Sr₄Nb₂O₉ (P6₃/m, #176)
functional: DFT-r2SCAN
shear modulus: 43.4 GPa
Young's modulus: 113 GPa
Poisson ratio: 0.30
theoretical density: 4.80 g cm⁻³
bulk modulus of elasticity: 90.1 GPa
universal elastic anisotropy index: 0.18

NbPt₅ (Cmmm, #65)
functional: DFT-r2SCAN
ratio of absorption cross-section to particle volume for a small sphere suspended in water at wavelengths of 400 to 700 nm: 8.1 μm²/μm³
ratio of absorption cross-section to particle volume for a small sphere suspended in water at wavelengths of 700 to 1350 nm: 3.3 μm²/μm³

LaNiO₃ (I4/mcm, #140)
functional: r2SCAN+U
formation energy from the elements: -2.48 eV/atom

TlCuZrTe₂S (Cmcm, #63)
functional: r2SCAN+rVV10
α_s (opaque sample): 60 %
VLT (10 nm film): 30 %
bandwidth of hyperbolic dispersion: 0.00 eV
mean ε2 over 800–2500 nm (interband only, no Drude term): 6.8

ZrRhIrIn (F4̄3m, #216)
functional: DFT-r2SCAN
absolute value of the spin moment μ_S at the Rh site (SOC included): 0.28 μ_B
absolute value of the spin moment μ_S at the Ir site (SOC included): 0.15 μ_B
net spin magnetisation including spin-orbit coupling: 0.44 μB per formula unit

BaCuBiAs (P4/nmm, #129)
functional: r2SCAN+rVV10
reflectance at 450 nm: 34 %
reflectance at 550 nm: 39 %
reflectance at 633 nm: 56 %
reflectance at 650 nm: 60 %

Y₂NiPt₄Si₃ (P4̄m2, #115)
functional: DFT-r2SCAN
bandwidth of hyperbolic dispersion: 0.00 eV
mean ε2 over 800–2500 nm (interband only, no Drude term): 32

Au₇In₂SnBi₂ (C2/m, #12)
functional: DFT-r2SCAN
unscreened plasma energy of the conduction electrons: 5.78 eV
smallest principal value of unscreened ħω_p: 3.31 eV
lowest plasmon frequency: 9.49 eV
plasmonic quality factor −ε_1/ε_2 at 633 nm: 1.0
α_s (opaque sample): 24 %
VLT (10 nm film): 23 %

BaPtZn3 (Cmcm)
functional: DFT-r2SCAN
ratio of absorption cross-section to particle volume for a small sphere suspended in water at wavelengths of 400 to 700 nm: 29 μm²/μm³
ratio of absorption cross-section to particle volume for a small sphere suspended in water at wavelengths of 700 to 1350 nm: 5.5 μm²/μm³

Ta₃SiN₄ (Pm3̄m, #221)
functional: DFT-r2SCAN
L* value: 87
a* value: 1
CIELAB b*: 6
C* (CIELAB color): 6

PbPd₂Pa₂S₆ (P1̄, #2)
functional: r2SCAN shifted to the HSE06 gap
computed absorption onset energy minus bandgap: 0.11 eV
energy at which direct absorption first reaches 10 per micrometre: 1.76 eV
coefficient of direct absorption for 589 nm light: 37 per μm
limiting efficiency of a 0.5-micrometre-thick solar cell based on the direct absorption spectrum: 27.0 %

CaTaNbIr₂ (I4̄m2, #119)
functional: DFT-r2SCAN
interband ε_2 at 3 eV: 12
interband ε_2 at 5 eV: 14

Ti₆VTe₂ (P6̄2m, #189)
functional: DFT-r2SCAN
shear modulus: 48.5 GPa
Young's modulus: 127 GPa
Poisson ratio: 0.31
theoretical density: 6.08 g cm⁻³
bulk modulus of elasticity: 112 GPa
universal elastic anisotropy index: 0.50

Ag₅Ga₂Al₄ (C2/m, #12)
functional: DFT-r2SCAN
EFG tensor eigenvalue V_zz for Ga: -7.57 ×10²¹ V/m²
asymmetry parameter of the electric field gradient at Ga: 0.52
magnitude of the Ga quadrupole coupling constant: 31.3 MHz
highest Ga NQR frequency: 16.3 MHz

Y8PTe4S3 (R-3m)
functional: r2SCAN+rVV10
4d-projected local density of states at the Fermi level per eV per yttrium atom: 0.44
3p-projected local density of states at the Fermi level per eV per phosphorus atom: 0.040
5s-projected local density of states at the Fermi level per eV per tellurium atom: 0.004
5p-projected local density of states at the Fermi level per eV per tellurium atom: 0.055
3p-projected local density of states at the Fermi level per eV per sulfur atom: 0.033

Cu3MnV4O14 (P1)
functional: r2SCAN+U
bulk modulus: 66 GPa

CsKSn2O3 (R-3m)
functional: r2SCAN+rVV10
electron effective mass: 0.44 mₑ

NdAl₂Ge₂ (P3̄m1, #164)
functional: DFT-r2SCAN
average Bader charge of Nd: 1.47 e
average Bader charge of Al: 1.70 e
average Bader charge of Ge: -2.43 e

Na2USnS4 (P2/m)
functional: DFT-r2SCAN
energy above the convex hull: 40 meV atom⁻¹
cohesive energy: 4.21 eV/atom
theoretical density: 4.62 g cm⁻³
ΔE_f with SOC: -1.368 eV/atom

Sc₄GaTeSe₂ (P2/m, #10)
functional: DFT-r2SCAN
product of resistivity and electron mean free path along the least favourable axis: 27.9 ×10⁻¹⁶ Ω m²

PrPd₃S₄ (Pm3̄n, #223)
functional: DFT-r2SCAN
reflectance at 450 nm: 36 %
reflectance at 550 nm: 37 %
reflectance at 633 nm: 44 %
reflectance at 650 nm: 44 %

Ca₂FeSbO₆ (I4/m, #87)
functional: r2SCAN+U
ab-plane effective electron mass: 1.4 mₑ
m_e* along c: 3.8 mₑ

RbGdCu₂P₂ (P3̄m1, #164)
functional: DFT-HSE06
computed energy band gap: 0.00 eV

Y₂Ir₂Zn (C2/c, #15)
functional: DFT-r2SCAN
occupation n_4d per Y atom: 2.1
occupied Y 4d band center relative to the Fermi level: -2.71 eV
occupation n_5d per Ir atom: 8.2
occupied Ir 5d band center relative to the Fermi level: -2.70 eV
occupation n_3d per Zn atom: 9.9
occupied Zn 3d band center relative to the Fermi level: -7.15 eV